According to r²SCAN, a tetragonal Cu6TaNbS8(110) slab in P-4m2 has an ionization energy of 4.8 eV.

At the r2SCAN+rVV10 level, a tetragonal Tl4PbTe3(001) slab in I4/mcm shows an ionization energy of 4.5 eV.

According to r2SCAN+rVV10, a monoclinic Sr3Al2As4(101) slab in C2/c has an ionization energy of 4.0 eV.

According to r2SCAN+U+rVV10, a monoclinic CoAlO3(001) slab in P2_1/m (no spin) has an ionization energy of 7.1 eV.